Compound	Space group	Functional	Result
Na2S2O8	P-1	r²SCAN shifted to the HSE06 gap	refractive index at long wavelengths 1.55; electronic permittivity 2.41; refractive index at 589 nm 1.56; birefringence at long wavelengths 0.114; birefringence at 589 nm 0.122; Abbe number 72
Sn3VHf4	I4/mcm	DFT (r2SCAN)	states at Fermi level with spin-orbit coupling 0.53 per eV per atom
TaBiO4	C2/c	DFT (r2SCAN)	electron mass (at 11° from the normal to the ab plane) 1.3 m_e; electron mass (at 11° from a) 1.6 m_e; electron mass (along b) 2.7 m_e
CuLa3O	Pnma	DFT (r2SCAN)	mean Bader charge (La) 1.04 e; mean Bader charge (Cu) -1.68 e; mean Bader charge (O) -1.45 e
Bi3Sn2Ca2	C2/m	r²SCAN+rVV10	states at the Fermi level per eV per atom of its element (Ca 3d) 0.11; states at the Fermi level per eV per atom of its element (Sn 5s) 0.029; states at the Fermi level per eV per atom of its element (Sn 5p) 0.25; states at the Fermi level per eV per atom of its element (Bi 6s) 0.019; states at the Fermi level per eV per atom of its element (Bi 6p) 0.26
CaPt2Al2	I4/mmm	DFT (r2SCAN)	energy of formation -1.11 eV per atom
NpAcSr2N4	P2/m	DFT (r2SCAN)	distance to the next valence band of its spin 0.28 eV
Cu5SbCl12	C2/m	r²SCAN+rVV10	net moment 0.00 μB per atom
Ir9NiMn2	P4/mmm	DFT (r2SCAN)	mean Bader basin volume (Mn) 8.9 Å³; mean Bader basin volume (Ni) 9.5 Å³; mean Bader basin volume (Ir) 15.3 Å³
In3RhSc12	P4/mmm	DFT (r2SCAN)	nearest neighbours (Sc–Rh) 2.92 Å; nearest neighbours (Sc–Sc) 2.92 Å; nearest neighbours (Sc–In) 3.19 Å
PdMg5Y	Cmcm	DFT (r2SCAN)	electrons per atom (filled shells, Y 4d) 2.6; band centre from the Fermi level (filled shells, Y 4d) -1.76 eV; electrons per atom (filled shells, Pd 4d) 9.5; band centre from the Fermi level (filled shells, Pd 4d) -3.47 eV
Cu3SrO4	Pm-3n	DFT (r2SCAN)	bulk over shear modulus 1.99; longitudinal sound speed 6.45 km/s; transverse sound speed 3.53 km/s; mean sound speed 3.94 km/s; Debye temperature 521 K; minimum lattice thermal conductivity 1.5 W/(m K)
K2SO4	Pnma	DFT (r2SCAN)	bulk modulus 34 GPa
PuMgRbBr6	P-31c	r²SCAN+rVV10	distance to the next valence band of its spin 0.00 eV; distance to the valence top of the other spin 1.83 eV
Sc3Sb2Te	P63/mmc	r²SCAN+rVV10	reflectance (450 nm) 41 %; reflectance (550 nm) 39 %; reflectance (633 nm) 36 %; reflectance (650 nm) 35 %
Y4SnPSe2	P2/m	r²SCAN+rVV10	mean interband ε2 from 800 to 2500 nm 6.0
V4MoAl	P4/mmm	DFT (r2SCAN)	theoretical band gap 0.00 eV
SrNpBr6	R-3	r²SCAN+rVV10	net moment 0.38 μB per atom
Ca2AgSi2	C2/m	DFT (r2SCAN)	interband ε2 (0.5 eV) 10; interband ε2 (0.75 eV) 9.6; interband ε2 (1 eV) 6.9; interband ε2 (1.25 eV) 11; interband ε2 (1.5 eV) 11; interband ε2 (2 eV) 11
In3AgK2F12	R-3m	DFT (r2SCAN)	electron mass (in the ab plane) 0.59 m_e; electron mass (along c) 0.63 m_e
GaZnCa2	P4/mmm	DFT (r2SCAN)	nearest neighbours (Ca–Ga) 3.16 Å; nearest neighbours (Ca–Zn) 3.16 Å
NiP4O12	C2/c	r²SCAN+U	bulk over shear modulus 1.45; longitudinal sound speed 5.08 km/s; transverse sound speed 3.05 km/s; mean sound speed 3.37 km/s; Debye temperature 432 K; minimum lattice thermal conductivity 1.2 W/(m K)
Mo6Ta2Ti	P-31m	DFT (r2SCAN)	reflectance (450 nm) 58 %; reflectance (550 nm) 57 %; reflectance (633 nm) 60 %; reflectance (650 nm) 61 %
Y4ON3	Pm-3m	DFT (r2SCAN)	unscreened plasma energy of free electrons 4.41 eV; lowest plasmon 1.86 eV; width of clear window above plasmon 0.69 eV; sunlight absorbed by an opaque piece 50 %; daylight through a 10 nm film 93 %; mean interband ε2 from 800 to 2500 nm 2.9
Ce5Sb3	P63/mcm	r²SCAN+rVV10	energy of formation -1.04 eV per atom
Ir9CoTi2	P4/mmm	DFT (r2SCAN)	states at the Fermi level 0.66 per eV per atom
CrUO4	Pbcn	r²SCAN+U	shear modulus 73.6 GPa; Young's modulus 196 GPa; Poisson ratio 0.33; density 8.00 g/cm³; hydrostatic bulk modulus 194 GPa; universal anisotropy index 0.32
K7O2Cl3	I4/mmm	hybrid DFT (HSE06)	theoretical band gap 2.22 eV
Cs4CeY3Se8	R-3m	r²SCAN+rVV10	energy above hull 4 meV/atom; cohesive energy 4.67 eV/atom; density 4.98 g/cm³
AuCoTa	Cmcm	DFT (r2SCAN)	volume 15.2 Å³ per atom
Zn8Pd4Sr	I4/mmm	DFT (r2SCAN)	reflectance (450 nm) 55 %; reflectance (550 nm) 67 %; reflectance (633 nm) 72 %; reflectance (650 nm) 73 %
FeAgKCl5	C2/c	r²SCAN+U+rVV10	theoretical band gap 0.93 eV